Q: What does HSE06 give for a (100)-oriented film of AuCu2In4 (around 11 Å in thickness, indices relative to the ordered structure's axes, outermost In exchanged for Cd)?
A: The calculated bandgap energy is 0.00 eV.

Task: estimate the HSE06 result for the (110) surface of CoPtNi2Al4 (P4mm) (6.1 Å film).
Answer: calculated bandgap energy 0.00 eV

Q: What does HSE06 give for the (101) surface plane of Ir2Co (I4/mmm, #139) (d_slab = 10.3 Å)?
A: The calculated bandgap energy is 0.00 eV.

Q: What does r2SCAN+rVV10 give for In6P4SbAs (C222, #21)?
A: The calculated bandgap energy is 0.44 eV.

Q: What does HSE06 give for the (100) surface plane of Ti6RhCu (I4/mmm, #139) (d_slab = 4.3 Å)?
A: The calculated bandgap energy is 0.00 eV.

Task: estimate the r2SCAN result for ordered Mo0.75W0.25Pt2 (Immm, #71).
Answer: calculated bandgap energy 0.00 eV

Q: What does PBEsol give for a (001) film of Ag2Cu3Al (about 13 Å thick (on the ordered crystal's own axes), with Ni for the outermost Ag)?
A: The calculated bandgap energy is 0.00 eV.

Task: estimate the HSE06 result for Mg2Ge2PAs3 (P1).
Answer: calculated bandgap energy 1.81 eV

Q: What does r2SCAN+D4 give for the (100) surface of Na4OI2 (I4/mmm) (11.6 Å film)?
A: The calculated bandgap energy is 2.62 eV.

In experiments on LiNbO3 (R3c), the band gap is 4.19 eV (ultraviolet reflectivity).
Q: What does HSE06 give for ferroelectric lithium niobate (R3c, #161)?
A: The calculated bandgap energy is 5.11 eV.

Task: estimate the TASK result for CdGeAsP (I212121, #24).
Answer: calculated bandgap energy 1.19 eV

Task: estimate the HISS result for the (001) surface plane of HfCoGe (Pnma, #62) (d_slab = 10.7 Å).
Answer: calculated bandgap energy 0.00 eV

Task: estimate the PBEsol+DMFT result for CsNiAs (P-1, #2).
Answer: calculated bandgap energy 0.00 eV

Task: estimate the HSE12s result for the (110) surface plane of RhPt (I41/amd, #141) (d_slab = 6.8 Å).
Answer: calculated bandgap energy 0.00 eV

Q: What does HSE06 give for YRh2Sn (P63/mmc)?
A: The calculated bandgap energy is 0.00 eV.

Task: estimate the vdW-DF-cx result for VSn2TaTe5Se3 (Pm, #6).
Answer: calculated bandgap energy 0.00 eV

Task: estimate the HSE06 result for the (100) surface of Ba2MgF6 (I4/mmm) (4.0 Å film).
Answer: calculated bandgap energy 8.28 eV

Task: estimate the HISS result for the (100) surface plane of SrTe3 (P-421m, #113) (d_slab = 15.5 Å).
Answer: calculated bandgap energy 1.71 eV

Q: What does rev-vdW-DF2 give for In2AlPAs2 (P-3m1)?
A: The calculated bandgap energy is 0.00 eV.

Q: What does HSE06 give for Sr2Ca2Si3GeN4 (Pm, #6)?
A: The calculated bandgap energy is 0.00 eV.

Q: What does HSE12 give for a (110) film of Cs2CrF6 (about 13 Å thick, with Br for the outermost F)?
A: The calculated bandgap energy is 0.00 eV.

Task: estimate the HSE06 result for the (110) surface of Sc3Pt2In (P4/mmm) (9.3 Å film).
Answer: calculated bandgap energy 0.00 eV

Task: estimate the HSE06 result for the (110) surface plane of TiPdNiSn (F-43m, #216) (d_slab = 11.0 Å).
Answer: calculated bandgap energy 0.00 eV

Task: estimate the HSE06+D3(BJ) result for SnPt2SSe5 (Cm, #8).
Answer: calculated bandgap energy 1.05 eV